formula, symmetry, case, functional, result
YPd2Sn, No. 194, -, PET-MAD-S 1.6 (machine-learned potential), shear modulus (VRH average) 42.44 GPa; Hill Young's modulus EH 112.2 GPa; elastic tensor component C11 174.1 GPa; elastic tensor component C12 86.97 GPa; elastic tensor component C13 69.26 GPa; elastic tensor component C33 149.8 GPa
Sn6SiO8, No. 119, -, OFR2, calculated largest gap near EF 1.520 eV; calculated energy of the lowest unoccupied state relative to the highest occupied state 1.520 eV
Sr2Pd2Ga(100) surface, No. 71, 8.6 Å thick film, GGA-PBEsol, surface energy per unit area 0.86 J m-2
AgCuAl2S4, I-42m, "Pb substituting for Al, 1 in 8", r²SCAN, a-axis length 5.393 Å; c-axis length 11.20 Å; average bond length at the dopant site (4 nearest neighbors) 2.666 Å; per-atom volume change ΔV/V0 3.339 %
ordered Sn0.2Ge0.8, No. 74, -, DFT-LDA, DOS near EF (about ±0.4 eV) 0.070 states/eV per atom
CoPd3Ni4, No. 139, -, r²SCAN, a-axis length 3.743 Å; c-axis length 14.15 Å; density ρ 10.27 g cm⁻³; average nearest-neighbor distance 2.550 Å; minimum interatomic distance 2.529 Å
Sn2Pt3S3Se7, No. 156, "neutral V_Pt center (site 1 of 3), 45-atom simulation cell, with respect to the elemental phases", r2SCAN+rVV10, defect formation energy 4.11 eV
Y2AuZn, Fm-3m, -, DFT-LDA, DOS near EF (about ±0.2 eV) 0.760 states/eV per atom